{"compound": "NbW8", "system": "film with its surfaces parallel to the (100) planes, around 10 angstroms thick, outermost tungsten swapped out for tantalum", "method": "HSE", "remark": "doubtful", "density of states within about 0.2 eV of the Fermi energy [states/eV per atom]": 0.603}
{"compound": "CoNi2Te2", "space_group": "Ibam, No. 72", "system": "(010) face, 5.2 Å thick film", "method": "HISS", "density of states within about 0.2 eV of the Fermi energy [states/eV per atom]": 0.524}
{"compound": "Sr2Ni2As2N", "space_group": "C2/m, No. 12", "system": "(010) face, 5.9 Å thick film", "method": "r2SCAN+rVV10", "density of states within about 0.2 eV of the Fermi energy [states/eV per atom]": 0.629}
{"compound": "NbPd2", "space_group": "I4/mmm, No. 139", "system": "(110) face, 4.7 Å thick film", "method": "SCAN+rVV10", "density of states within about 0.2 eV of the Fermi energy [states/eV per atom]": 0.808}
{"compound": "Nb3W2Mo3", "space_group": "P-1, No. 2", "method": "HSE", "density of states within about 0.2 eV of the Fermi energy [states/eV per atom]": 0.396}
{"compound": "Ti4CuZn", "space_group": "P4/mmm, No. 123", "method": "DFT-LDA", "density of states within about 0.2 eV of the Fermi energy [states/eV per atom]": 0.923}
{"compound": "Ba4CaAg", "space_group": "P4/mmm, No. 123", "method": "HISS", "density of states within about 0.2 eV of the Fermi energy [states/eV per atom]": 1.027}
{"compound": "BaNi2Ge", "space_group": "P63/mmc, No. 194", "system": "(10-10) face, 3.6 Å thick film", "method": "GGA-PBEsol", "remark": "doubtful", "density of states within about 0.2 eV of the Fermi energy [states/eV per atom]": 1.103}
{"compound": "ZrPd5Ag2", "space_group": "I4/mmm, No. 139", "system": "(100) face, 8.1 Å thick film", "method": "GGA-PBEsol", "density of states within about 0.2 eV of the Fermi energy [states/eV per atom]": 0.329}
{"compound": "Ca2AgIn", "space_group": "Pmma, No. 51", "method": "MS1", "remark": "doubtful", "density of states within about 0.2 eV of the Fermi energy [states/eV per atom]": 0.581}
{"compound": "MnFeSn4", "space_group": "I422, No. 97", "method": "HISS", "density of states within about 0.2 eV of the Fermi energy [states/eV per atom]": 0.350, "degree of spin polarisation around EF [%]": -15.98, "largest on-site spin moment [μB]": 3.849}
{"compound": "TiCu2Al4", "space_group": "R3m, No. 160", "method": "rev-vdW-DF2", "density of states within about 0.2 eV of the Fermi energy [states/eV per atom]": 0.496}
{"compound": "Cr3Si4", "space_group": "I4/mmm, No. 139", "system": "(110) face, 10.7 Å thick film", "method": "DFT-LDA", "density of states within about 0.2 eV of the Fermi energy [states/eV per atom]": 0.551}
{"compound": "V6Ga2C", "space_group": "I4/mmm", "system": "(101) surface, 8.8 Å film", "method": "r2SCAN+SOC", "density of states within about 0.2 eV of the Fermi energy [states/eV per atom]": 0.754}
{"compound": "La4YSn3", "space_group": "I4/mcm, No. 140", "system": "(101) face, 8.3 Å thick film", "method": "HISS", "density of states within about 0.2 eV of the Fermi energy [states/eV per atom]": 0.722}
{"compound": "RhPtGe", "space_group": "F-43m, No. 216", "system": "(110) face, 10.1 Å thick film", "method": "MS-PBEl", "density of states within about 0.2 eV of the Fermi energy [states/eV per atom]": 0.462}
{"compound": "La3RhSe2", "system": "film with its surfaces parallel to the (001) planes, ca. 9 Å thick, in the ordered crystal's own setting", "method": "GGA-PBEsol", "density of states within about 0.2 eV of the Fermi energy [states/eV per atom]": 0.806}
{"compound": "BaSrF2", "space_group": "R-3m", "system": "(11-20) surface, 8.8 Å film", "method": "HSE", "density of states within about 0.2 eV of the Fermi energy [states/eV per atom]": 0.256}
{"compound": "Mn", "space_group": "Cmcm, No. 63", "method": "BEEF-vdW", "density of states within about 0.2 eV of the Fermi energy [states/eV per atom]": 1.275}
{"compound": "ordered W0.5Mo0.5Ge0.5Si1.5", "space_group": "Cmcm, No. 63", "system": "(010) face, 4.0 Å thick film", "method": "r²SCAN", "density of states within about 0.2 eV of the Fermi energy [states/eV per atom]": 0.903}
{"compound": "ordered Ba0.5Sr0.25Ca0.25", "space_group": "P4mm, No. 99", "system": "(110) face, 6.8 Å thick film", "method": "r²SCAN", "remark": "doubtful", "density of states within about 0.2 eV of the Fermi energy [states/eV per atom]": 1.498}
{"compound": "Sc2ZrN3", "space_group": "P-3m1, No. 164", "system": "(11-20) face, 9.5 Å thick film", "method": "r²SCAN", "density of states within about 0.2 eV of the Fermi energy [states/eV per atom]": 0.277}
{"compound": "La4AgZn2Al", "space_group": "R-3m, No. 166", "system": "(10-10) face, 4.6 Å thick film", "method": "mBEEF", "density of states within about 0.2 eV of the Fermi energy [states/eV per atom]": 1.170}
{"compound": "BaIr8P4", "space_group": "I4/m, No. 87", "system": "(110) face, 7.3 Å thick film", "method": "r2SCAN+SOC", "density of states within about 0.2 eV of the Fermi energy [states/eV per atom]": 0.422}